- gas-phase reaction Ti(OEt)4 → Ti(OH)(OEt)3 + C2H4: transition-state theory on ωB97M(2)//PBE0-D3(BJ) (remark: not checked against measurements) log10 of the high-pressure rate constant in s⁻¹ (200 °C) -15.8, log10 of the high-pressure rate constant in s⁻¹ (300 °C) -10.7, log10 of the high-pressure rate constant in s⁻¹ (400 °C) -7.0
- CH₂C(O)CHC(CH₂)O on the (111) surface of rhodium precovered with 6.0 oxygen atoms per nm², A = 1.01 nm²: optB88-vdW//rev-vdW-DF2 (remark: the same calculation in rev-vdW-DF2 missed its lab check on clean surfaces) formation energy (against CH4(g), H2O(g) and H2(g)) 5.22 eV, change in adsorption energy from the clean surface (positive if weaker) 0.83 eV
- amorphous InGaZnO₄ (a-InGaZnO₄), O atom (bonded to 2 In, 1 Ga and 1 Zn; to 3 In and 1 Zn without the defect; 3.08 Å from the defect) at interstitial H (charge -1; as a hydroxyl; nearest metals Zn at 2.4 Å, Ga at 2.7 Å, In at 2.8 Å, In at 2.9 Å and Zn at 3.3 Å): LAK on r2SCAN geometries (remark: such values missed their lab check; a learned potential made the glass; metals trap two of the electrons, and in HSE06 such forms are almost never as stable as charge +1; includes a lasting rearrangement of the glass) quadrupole coupling C_Q of ¹⁷O 4.06 MHz
- BO adsorbed on Al/Sc-terminated Al3Sc(111): rev-vdW-DF2 (remark: this method missed its lab check) formation energy (against BH3(g), H2O(g) and H2(g)) -1.66 eV
- RuAl(110) with 1.0 Cl per nm² on the terrace, etch step *Al + *Cl → AlCl(g) (the Al is an adatom, and takes Cl from the terrace), cell area 1.00 nm²: transition-state theory on r2SCAN+rVV10 (remark: not checked against measurements; r2SCAN+rVV10's magnetism here may be an artefact; the products lie above the transition state) log10 of the rate constant of crossing the barrier in s⁻¹ (25 °C) 5.1, log10 of the rate constant of crossing the barrier in s⁻¹ (250 °C) 8.6, log10 of the rate constant of crossing the barrier in s⁻¹ (600 °C) 10.4
- diamond cubic Si, H interstitial defect paired with a Zn substitutional, charge -1, Cs symmetry, atom: the defect's H, with 1 Si and 1 Zn as neighbours: r2SCAN on-site force constant (stiffest axis, with all other atoms held) 17.8 eV/Å², on-site force constant (middle axis, with all other atoms held) 1.47 eV/Å², on-site force constant (softest axis, with all other atoms held) 0.43 eV/Å², harmonic zero-point energy with H less that with D 56 meV
- oxygen-vacancy–nitrogen complex near the interface of an amorphous Al₂O₃ film on amorphous InGa₃Zn₂O₈, 0.8 Å deep in a-InGa₃Zn₂O₈, measured from interface 2: HSE06 (remark: one site in one model) net spin moment (charge state 0) 1 μB, length of the N atom's shortest bond, to Al (charge state 0) 1.867 Å, intrinsic atomic orbital (IAO) charge of the N atom (charge state 0) -0.70 e, largest Hirshfeld spin of one atom, on N (charge state 0) 0.71 μB
- bixbyite Sc₂O₃, Ti atom occupying a Sc lattice site, substitutional site 8a, coordination number 6 with O ligands, mean bond length at the site 2.12 Å: DD-RSH-CAM (remark: less sure for a partly filled d or f shell; the host's gap may be too wide; this method missed its lab check) transition level above valence band (+1/0) 4.26 eV, transition level below conduction band (+1/0) 3.01 eV, transition level above valence band (0/-1) 6.29 eV, transition level below conduction band (0/-1) 0.98 eV
- 2H-WSe₂, Ca atom occupying a W lattice site: r2SCAN+rVV10 (remark: this charge state isn't settled) Bader charge of the Ca atom (defect charge -3) 1.26 e
- H migration at Mo(110) (toward the bulk), the most weakly bound atom of an adsorbed layer of 14.3 H atoms/nm² (8 per cell), with the others left on the surface, from its most stable site on the surface to that up to 2.15 Å deep, no tunneling: RPBE + harmonic transition-state theory on rescaled rev-vdW-DF2 geometries and vibrations (remark: not checked against measurements; rough, as the saddle is mainly a motion of other atoms; the saddle leads to a state with another adatom moved) log10 of the rate constant in s⁻¹ (200 °C) 0.8, log10 of the rate constant in s⁻¹ (300 °C) 2.9, log10 of the rate constant in s⁻¹ (400 °C) 4.4
- bare Co(0001), Mo atom (in F5Mo; bonded to 5 F, and to Co of the surface) of reacted MoF6 (split into F5Mo (on Co) and F (on Co)), coverage 1.19 per nm²: PBEsol ΔSCF on r2SCAN+rVV10 geometries (remark: not checked against measurements; other products may be lower; about the mean of a spin-split line; less sure for a transition metal in a compound) core-level Mo 3d5/2 binding-energy shift (relative to Mo bonded to 6 F in gaseous MoF6, after adding the adsorbate-free surface's work function) -7.96 eV
- wet-chemical oxidation of the silicon–germanium bond in SiH₂(OH)–Ge(SiH₃)₃ (SiGe cluster model) by aqueous peracetic acid, reactants plus 3 explicit H2O, etchant conc. 1 M, multistep oxidative route: r2SCAN-D4/SMD//B3LYP-D4 (remark: this method missed its lab check; in ωB97M-V/SMD it lies below a neighboring minimum, so is no barrier from that side) Gibbs energy of the first transition state relative to the separated reactants (Si-O forms and H transfer, 25 °C) 57.1 kJ/mol
- clean (100) surface of TiN, reaction [C4H10O3P]* + Ru(dmbd)(CO)3 → [C4H10O3P]Ru(dmbd)(CO)2* + CO (Ru(dmbd)(CO)3 = tricarbonyl(2,3-dimethylbutadiene)ruthenium) at a full inhibitor layer of butylphosphonic acid (bound by BuPO3H2 → PC4H10O3* + ½ H2; 5.6 per nm²), supercell area of 1.78 nm²: rev-vdW-DF2//r2SCAN+rVV10 (remark: not checked against measurements; from a constrained structure, not a true saddle) transition-state energy (relative to the separated reactants) 7.32 eV, activation barrier (from the adsorbed state) 7.71 eV
- clean h-La₂O₃(0001) surface, surface O atom (bonded to 4 La; 1.0 Å below the adsorbate-free surface's top heavy atom) beside the adsorbed product of the step Hf(NMe2)4 → Hf(NMe2)3* + NMe2*, θ = 0.83 nm⁻²: r2SCAN ΔSCF on r2SCAN+rVV10 geometries (remark: its lab check passed, but had no case like this; the substrate's O line converged slowly; the product may have lower forms) initial-state part of the O 1s shift (relative to the substrate's own line) -0.27 eV
- β-phase Si₃N₄ (0001) surface functionalized with NH₂ at 6.0 groups/nm² and NH at 6.0 groups/nm², etch step (*N)2SiF2 + HCOOH(g) → (*N)SiF2(OCHO) + *NH (HCOOH breaking the Si-N back bond; once the site has reacted with 1 HF; the site also has a dative bond to *NH2), in-plane cell area of 1.50 nm²: transition-state theory on rev-vdW-DF2//r2SCAN+rVV10 (remark: r2SCAN+rVV10 missed its lab check on barriers) log10 of the rate of crossing the barrier in s⁻¹ (from the gas at 1 Torr, per free site, 250 °C) -25.1, log10 of the rate of crossing the barrier in s⁻¹ (from the gas at 1 Torr, per free site, 600 °C) -15.3, log10 of the rate constant of crossing the barrier in s⁻¹ (from the adsorbed state, 25 °C) -44.3, log10 of the rate constant of crossing the barrier in s⁻¹ (from the adsorbed state, 250 °C) -20.5, log10 of the rate constant of crossing the barrier in s⁻¹ (from the adsorbed state, 600 °C) -7.9
- amorphous In2O3, O atom (bonded to 3 In; 3.79 Å from the defect) at interstitial H (charge -1; as a hydroxyl; nearest metals In at 2.9 Å, In at 2.9 Å, In at 2.9 Å, In at 3.0 Å and In at 3.0 Å): LAK on r2SCAN geometries (remark: such values missed their lab check; a learned potential made the glass; it may ionize in a larger cell; metals trap two of the electrons, and in HSE06 such forms are almost never as stable as charge +1; includes a lasting rearrangement of the glass) quadrupole coupling C_Q of ¹⁷O -4.50 MHz